Crystal	Case	Theory	Remark	Result
the reaction NH2N* → NHN* + H* on Ir(100)	-	harmonic transition-state theory on optB88-vdW//rev-vdW-DF2	the same calculation in rev-vdW-DF2 missed its lab check on barriers	log10 of the forward rate constant in s⁻¹ (200 °C) 5.3; log10 of the forward rate constant in s⁻¹ (300 °C) 6.5; log10 of the forward rate constant in s⁻¹ (400 °C) 7.4; log10 of the backward rate constant in s⁻¹ (300 °C, per site at unit coverages) 1.5
the reaction Mo(CH2CHCHCH2)3* → Mo(CH2CHCHCH2)2(CH2CHCCH2)* + H* on Mo(110) precovered with 9.1 NH per nm²	1.75 nm² cell	harmonic transition-state theory on RPBE//rev-vdW-DF2	an adsorbed state may be short-lived; the layer has a lower arrangement that the search missed; may be too fast, as any rise to the separated fragments isn't counted; the reactant is unbound in this method, so this means little	log10 of the forward rate constant in s⁻¹ (200 °C) 6.0; log10 of the forward rate constant in s⁻¹ (300 °C) 7.2; log10 of the forward rate constant in s⁻¹ (400 °C) 8.1
reaction Rh(EtCp)(chd)* → Rh(cyclo[C(CHCH3)CHCHCHCH])(chd)* + H* on Rh(111) precovered with 5.7 NH per nm²	1.57 nm² cell, chd: 1,3-cyclohexadiene	harmonic transition-state theory on rev-vdW-DF2	this method missed its lab check on clean surfaces' barriers; the barrier may be too high, as the path starts above the reactants' lowest state; may be too fast, as any rise to the separated fragments isn't counted	log10 of the forward rate constant in s⁻¹ (200 °C) 1.9; log10 of the forward rate constant in s⁻¹ (300 °C) 3.9; log10 of the forward rate constant in s⁻¹ (400 °C) 5.3
CH3CH(CH3)OH(ads) → CH3CH(CH2)OH(ads) + H(ads) on Ru(0001) at an O precoverage of 9.8 nm⁻²	slab area 1.02 × 10⁻¹⁴ cm² per cell	harmonic transition-state theory on RPBE//rev-vdW-DF2	the barrier may be too high, as the path starts above the reactants' lowest state; may be too fast, as any rise to the separated fragments isn't counted	log10 of the forward rate constant in s⁻¹ (200 °C) -1.4; log10 of the forward rate constant in s⁻¹ (300 °C) 0.9; log10 of the forward rate constant in s⁻¹ (400 °C) 2.4